r2SCAN+rVV10 run on (110) face of rutile TiO2 without adsorbates, reaction Ti(HCOO)4* + 4 H* (on O) → Ti vacancy holding 4 H + Ti(HCOO)4(g) at a top Ti atom (originally bonded to 5 O), 1.15 nm² surface cell (remark: not checked against measurements; a state may be metastable; sensitive to the slab's thickness) finished: E_des of the etch product = 3.47 eV
ωB97X-D3(BJ) run on oxidative addition Pt(CH2CHCH2)2(g) + HI(g) → PtH(CH2CHCH2)2I(g) (remark: a species has a lower, rearranged form) finished: separation in the product of the iodine and hydrogen atoms whose bond was cleaved = 2.92 angstrom, I-H Mayer BO (cleaved bond, product) = 0.04, product Pt-I bond length (bond formed by the reaction) = 2.63 angstrom, MBO of the newly formed Pt–I bond in the product = 0.74, product Pt-H bond length (bond formed by the reaction) = 1.56 angstrom, MBO of the newly formed Pt–H bond in the product = 0.81
HSE06 on r2SCAN geometries run on amorphous In-Zn oxide (In:Zn = 1:1), O atom (bonded to 2 In and 2 Zn; 3.93 Å from the defect) at interstitial H (charge +1; as a hydroxyl; nearest metals Zn at 2.2 Å, Zn at 2.3 Å, In at 2.4 Å, Zn at 2.8 Å and In at 2.9 Å) (remark: such values missed their lab check; a learned potential made the glass) finished: C_Q(¹⁷O) = 2.84 MHz
r2SCAN-D4//ωB97X-D3(BJ) run on gas-phase reaction between BCl3 and SiCl3 yielding BCl2 and SiCl4 by abstraction (remark: the same calculation in ωB97M-V missed its lab check on activation energies) finished: activation enthalpy ΔH‡ at 298 K for the doublet pathway from isolated reactants = 49.0 kJ mol⁻¹
transition-state theory on optB88-vdW//r2SCAN+rVV10 run on clean (110) facet of W, reaction Mo(NtBu)2(NMe2)2 → Mo(NtBu)2(NMe2)* + NMe2* (Mo(NtBu)2(NMe2)2 = bis(tert-butylimido)bis(dimethylamido)molybdenum) at a full inhibitor layer of ethanol (bound by EtOH → C2H5O* + ½ H2; 6.7 per nm²), 1.48 nm² periodic slab, gas held at 10 Pa (remark: not checked against measurements; a higher saddle may lie on the way; a product has no bond to the surface, and might desorb; an unconfirmed saddle; the inhibitors move aside, over an unknown barrier; with estimated vibrations) finished: log10 of the net turnover frequency in s⁻¹ at 150 °C, neglecting competing reactions = -43.8, log10 of the net turnover frequency in s⁻¹ at 250 °C, neglecting competing reactions = -36.7, log10 of the net turnover frequency in s⁻¹ at 350 °C, neglecting competing reactions = -31.8
RPBE run on O vacancy near the interface between amorphous HfO2 and monolayer WSe2, HfO2 on top, 2.0 Å into the amorphous HfO2 from interface 1, total charge 0, reaction: the O vacancy + H2 → 2 H on its cations (remark: one path at one site in one model; the start was held apart, and is no minimum; the H2 is bound to the site; a doubtful saddle; no saddle lies above both ends; not checked against measurements) finished: forward barrier height = 0.00 eV
r2SCAN + T-matrix and Boltzmann transport run on wurtzite AlN (P63mc), Mo on Al's site, charge +3, no free-carrier scattering, 1e20 defects/cm³ (remark: this method missed its lab check on dopants that give free carriers; the defect's scattering is probably a little low) finished: average inverse relaxation time for phonon-defect scattering at 2 THz = 1.5 ns⁻¹, average inverse relaxation time for phonon-defect scattering at 3 THz = 11 ns⁻¹, average inverse relaxation time for phonon-defect scattering at 4 THz = 76 ns⁻¹, average inverse relaxation time for phonon-defect scattering at 6 THz = 200 ns⁻¹, average inverse relaxation time for phonon-defect scattering at 8 THz = 150 ns⁻¹, average inverse relaxation time for phonon-defect scattering at 12 THz = 200 ns⁻¹
rev-vdW-DF2 run on an adlayer of NH2 on Si-terminated IrSi(011) (axes b < a < c), 1.57 nm² cell (remark: not checked against measurements; the surface itself rearranges) finished: mean reaction energy per adsorbate for forming the adlayer from NH3(g) and H2(g), at 7.6 nm⁻² = -0.64 eV, mean reaction energy per adsorbate for forming the adlayer from NH3(g) and H2(g), at 10.2 nm⁻² = -0.46 eV, mean reaction energy per adsorbate for forming the adlayer from NH3(g) and H2(g), at 12.7 nm⁻² = -0.29 eV, mean reaction energy per adsorbate for forming the adlayer from NH3(g) and H2(g), at 13.3 nm⁻² = -0.23 eV
optB86b-vdW on r2SCAN geometries run on MoSi2 (I4/mmm), Pt on Mo's site (remark: not checked against measurements; may not be converged with the cell's size) finished: E_sol(Pt), μ_Pt = E_bulk(Pt), μ_Mo = E_bulk(Mo) = 1.95 eV
LC-ωPBE-D3(BJ)/SMD//B3LYP-D4 run on reaction HF + Al(OH)2(OAlF(OH)(H2O))(H2O) → AlF2(OH)(H2O) + Al(OH)3(H2O) in water, pure water as a continuum only, non-dissociated solutes at 1 mol/L (remark: checked against only a few measurements; the continuum hydrates HF too weakly) finished: Δ_rG(25 °C) = -15.4 kJ mol⁻¹
HSE06 run on N_O in amorphous In-Ga-Zn-O (In:Ga:Zn = 3:1:2), on a fourfold-coordinated O site with In neighbors at 2.08, 2.16, 2.20 and 2.28 Å in the defect-free host (remark: a learned potential made the glass; not checked against measurements, and a related check on crystals missed; the RPA puts such levels lower in energy; one site in one model) finished: (-1/+1) defect level below the bottom of the conduction band = 1.11 eV
r2SCAN on r2SCAN+rVV10 geometries run on Si36N22C28H54 model of a-SiCN:H at 39 at% H, reaction Si-C + HBr → Si-Br + H-C of one molecule with one Si-C bond, at one 1.87 Å bond picked for a low product, with the attacked Si bonded to 1 H, 1 N and 2 C, and the leaving C to 4 Si at angles of 104°, 108° and 129° to the bond (remark: the same calculation in r2SCAN+rVV10 missed its lab check on reaction energies; the glass is a bond-switching model) finished: reaction energy ΔE referenced to the isolated molecule and the bare glass, negative if favorable = -1.29 eV
HSE06-D3(BJ)//r2SCAN+rVV10 run on a-HfO2 slab with 6.7 surface OH per nm², HfCl4 adsorbed, 1.19 nm² supercell (remark: not checked against measurements; one patch of a glass that a learned potential made) finished: molecular ΔE_ads (negative for binding) = -3.03 eV
DD-PBE0 run on F_O defect in a-In-Zn-O (In/Zn = 5/1), mean across sites (remark: a learned potential made the glass; not checked against measurements; the sites that gave a value needn't be typical) finished: reaction energy ΔE for V_O (charge +2) + ½F2 → filled site (charge +1) with E_F at the conduction band minimum (negative if favourable) = -4.18 eV, reaction energy ΔE for V_O (charge 0) + ½F2 → filled site (charge +1) with E_F at the conduction band minimum (negative if favourable) = -4.78 eV
r2SCAN+rVV10 run on otherwise clean GaN(11-20), reaction NH2* → NH* + H* (decomposition of an adsorbed fragment; the group's H moves to a surface N atom that is three or more bonds from its site, and its N atom bonds to a surface Ga atom that is two bonds from its site) at two bonded surface atoms (Ga-NH2 and N-H), 1.14 nm² cell finished: length of the newly formed H-N bond in the product = 1.04 angstrom, length of the newly formed N-Ga bond in the product = 2.07 angstrom
B3LYP-D4/C-PCM run on the second transition state in the aqueous cleavage of the Si-O bond of Si(OH)3-OGa(OH)2(H2O) (a cluster model of a silicate of Ga) by HF with H3O⁺, 3 further explicit waters, etchant at 1 mol/L, its parts already together, associative path; at this point: 2 H transfers finished: distance between the central Si and the leaving O = 1.641 angstrom, magnitude of the imaginary wavenumber = 531 cm^-1
PBEsol (partly with r2SCAN force constants) + T-matrix and Boltzmann transport run on wurtzite BeO (P63mc, hexagonal), substitutional N on the O site (N(O)), -1 charge state, 1 × 10²⁰ defects per cm³, excluding scattering by free carriers, isotropic average (remark: the same calculation in r2SCAN missed its lab check on dopants that give free carriers; the change in the bonds probably reaches beyond the atoms calculated) finished: phonon thermal conductivity at 300 K with the defect's mass mismatch but unchanged force constants = 366 W/m-K
transition-state theory on rev-vdW-DF2//r2SCAN+rVV10 (no better than guessing on published processes) run on model W native-oxide surface (amorphous WO3, 4.1 OH sites/nm²) with respect to amorphous HfO2 (6.7 OH sites/nm²), initial uptake of tetrakis(dimethylamido)hafnium after the inhibitor bis(dimethylamino)dimethylsilane (100 Pa; a layer with a one-molecule gap in each cell wherever it stays), p_precursor = 10 Pa (remark: this method missed its lab check on sticking probabilities; first steps on ideal surfaces, not a film's selectivity; one patch of a glass that a learned potential made; this approach missed its lab check on selectivity; uptake on HfO2 may be too high; uptake on oxidised W may be too low) finished: log10 of the uptake rate on oxidised W over that on HfO2 at 150 °C = -9.9, log10 of the uptake rate on oxidised W over that on HfO2 at 250 °C = -9.5, log10 of the uptake rate on oxidised W over that on HfO2 at 350 °C = -9.0
scalar-relativistic ωB97M-V run on single gas-phase pair of neutral Mn and Lu atoms, head-on impact, CM-frame energies, lowest electronic state obtained (remark: not checked against measurements) finished: internuclear separation at closest approach for E = 1 eV = 2.085 angstrom, internuclear separation at closest approach for E = 3 eV = 1.807 angstrom, internuclear separation at closest approach for E = 10 eV = 1.514 angstrom, internuclear separation at closest approach for E = 30 eV = 1.277 angstrom, internuclear separation at closest approach for E = 100 eV = 1.035 angstrom, internuclear separation at closest approach for E = 300 eV = 0.831 angstrom
HSE06 on r2SCAN geometries run on amorphous InGaZnO4 generated with a cooling rate of 270 K/ps, Zn atom (bonded to 4 O; 3.18 Å from the defect) at interstitial H (charge -1; as a hydroxyl; nearest metals Ga at 2.3 Å, Ga at 2.3 Å, Zn at 2.4 Å, Zn at 2.5 Å and In at 3.2 Å) (remark: such values missed their lab check; a learned potential made the glass; metals trap two of the electrons, and in HSE06 such forms are almost never as stable as charge +1; includes a lasting rearrangement of the glass) finished: ⁶⁷Zn quadrupolar coupling constant C_Q = -21.7 MHz
r2SCAN on r2SCAN+rVV10 geometries run on 2H-MoS2 (space group P63/mmc) with As replacing 1% of the S atoms (3.7×10²⁰ cm⁻³), bulk layered phase, periodic dopants (q = 0), cell fixed to the undoped r2SCAN+rVV10 lattice (remark: not checked against measurements) finished: spin–orbit coupling (SOC) contribution to the depth of E_F below the valence band top for the pure host with rigid bands at the same hole density = 0.000 eV
B3LYP-D4/C-PCM run on fifth intermediate in the aqueous cleavage of the Si-N bond of Si(NH2)2F-NHSiH3 (a cluster model of silicon nitride) by H3PO4, 1 further explicit water, etchant at 1 mol/L, associative path; at this point: adduct finished: distance between the central Si and the leaving N = 1.961 angstrom
harmonic transition-state theory on rev-vdW-DF2 run on elementary step AlF2* → AlF* + F* at the Al/Ni-terminated (110) surface of NiAl (remark: this method missed its lab check on barriers) finished: log10 k_f(200 °C) in s⁻¹ = 4.5, log10 k_f(300 °C) in s⁻¹ = 6.0, log10 k_f(400 °C) in s⁻¹ = 7.1, common logarithm of the rate constant of the back reaction in s⁻¹ per site, at 300 °C and unit coverages = 12.4
LAK on r2SCAN geometries run on a-GaZnO (Ga:Zn = 1:5), O atom (neighbours Zn at 1.96 Å (which has 4 O), Zn at 1.97 Å (4 O), Zn at 2.03 Å (3 O), Zn at 2.07 Å (4 O); 5.45 Å from the defect) at an O vacancy holding one H (charge 0; as H on metal; the missing O was bonded to 1 Ga and 2 Zn; nearest metals Ga at 1.6 Å, Zn at 2.1 Å, Zn at 2.9 Å, Zn at 3.1 Å and Zn at 3.5 Å) (remark: a learned potential made the glass; this form is never the stable one in HSE06) finished: s contribution to the local spin moment in the PAW sphere = 0.006 electrons, p-orbital spin population in the atom's PAW sphere = 0.047 electrons